Within r2SCAN, the vanadium rhodium platinum hydride V2RhPtH (space group P4/mmm) is found to have an unscreened plasma frequency of 5.09 eV, a Fermi velocity v_F (rms) of 4.78 ×10⁵ m/s, a ρ_0λ product of 9.74 ×10⁻¹⁶ Ω m², a lowest Drude plasma frequency of 4.74 eV, a largest principal plasma frequency of 5.72 eV and a ρ × λ (best axis) of 8.89 ×10⁻¹⁶ Ω m². Within r2SCAN, Au4Zn3 intermetallic (space group Im-3m) is found to have a N(E_F) of 0.29 per eV per atom. Rb3TeS2 (space group P-62m) was studied in r2SCAN + SOC, where its magnitude of the valence-band spin splitting equals 0.00 meV and its conduction-electron spin splitting equals 0.00 meV. Within r2SCAN, the lanthanum iridium palladium silicide La3Ir2Pd2Si4 (space group Immm) is found to have a La 5d PDOS per atom integrated over occupied states of 2.1, a band center ε_5d − E_F of occupied La states of -2.72 eV, a La 4f PDOS per atom integrated over occupied states of 0.2, a band center ε_4f − E_F of occupied La states of -2.05 eV, an Ir 5d PDOS per atom integrated over occupied states of 8.0 and a band center ε_5d − E_F of occupied Ir states of -3.60 eV. La2OSe2 (space group Ibam) was studied in r2SCAN, where its La 5d PDOS per atom integrated over occupied states equals 1.5, its centroid of the occupied La 5d PDOS (E_VBM = 0) equals -2.74 eV, its La 4f PDOS per atom integrated over occupied states equals 0.2, its centroid of the occupied La 4f PDOS (E_VBM = 0) equals -1.76 eV, its O 2p PDOS per atom integrated over occupied states equals 4.7 and its centroid of the occupied O 2p PDOS (E_VBM = 0) equals -3.14 eV. the cesium silver vanadium selenide CsAg2VSe4 (space group Ama2) was studied in r2SCAN+rVV10, where its Bader partial charge averaged over Cs sites equals 0.83 e, its Bader partial charge averaged over Ag sites equals 0.27 e, its Bader partial charge averaged over V sites equals 1.41 e and its Bader partial charge averaged over Se sites equals -0.69 e. C12H8AgN2O4 (space group P2_1/c) was studied in r2SCAN+rVV10, where its second-order elastic constant C46 equals -5.6 GPa. Zr2RuPdBi2 (space group I-42d) was studied in r2SCAN, where its formation energy from the elements equals -0.62 eV per atom. Ba2Ir3InSn4 (space group P-4m2) was studied in r2SCAN, where its imaginary dielectric function ε_2 (interband only) at 3 eV equals 8.4 and its imaginary dielectric function ε_2 (interband only) at 5 eV equals 6.9. Within r2SCAN+rVV10, Y4Te3Se4 (space group C2/m) is found to have an energy above the convex hull of 11 meV/atom, a cohesive energy of 5.08 eV per atom, a density ρ of 5.38 g/cm^3 and a heat of formation with spin-orbit effects included of -1.830 eV per atom. C18H18O2S2 (space group P21/c) was studied in r2SCAN+rVV10, where its Bader partial charge averaged over C sites equals 0.08 e, its Bader partial charge averaged over H sites equals 0.05 e, its Bader partial charge averaged over O sites equals -1.19 e and its Bader partial charge averaged over S sites equals 0.03 e. Within r2SCAN, BaNiZn4 (space group Immm) is found to have a Ba 5p PDOS per atom integrated over occupied states of 6.0, a band center ε_5p − E_F of occupied Ba states of -14.00 eV, a Ni 3d PDOS per atom integrated over occupied states of 9.1, a band center ε_3d − E_F of occupied Ni states of -1.96 eV, a Zn 3d PDOS per atom integrated over occupied states of 10 and a band center ε_3d − E_F of occupied Zn states of -7.33 eV.